Simulation summary

rev-vdW-DF2 gives BaIn₂TeSe₃ [#5] a computed Eg^dir of 1.624 eV.
WC predicts that RhPt₂Zn [#65] (-3% (001) biaxial strain) has a density of states within about 0.2 eV of the Fermi energy of 0.803 states/eV per atom and a mean carrier speed at the Fermi energy of 4.721 10⁵ m/s.
r²SCAN gives RbNa₅H₆ [#189] (remark: doubtful) a directionally averaged hole effective mass (harmonic mean) of 1.565 m₀.
r²SCAN gives InAlO3 [R3m] (-2.4% biaxial strain in the (11-20) plane) a strain energy Es of 13.24 meV/atom and a mean in-plane normal stress in the tension-positive convention of -7.746 GPa.
HSE gives Hg₃WN₄ [#121] a computed electronic band gap of 0.74 eV.
r²SCAN predicts that ordered Sn₀.₅Ge₀.₅O₂ [#65] has a cell volume per atom of 10.7 Å3/atom.
GGA-PBEsol predicts that TlTaF6 [R-3] has a lowest Γ-point phonon frequency excluding acoustic modes (imaginary reported as negative) of 10.23 cm-1, a mean electronic dielectric constant ε∞ of 1.973, a zero-frequency electronic refractive index (directional average) of 1.405 and a birefringence (ne − no) of 0.000.
SevenNet-l3i5 (machine-learned potential) predicts that Ca₃SeSi₂C [#65] has a cell volume per atom of 28.9 Å3/atom.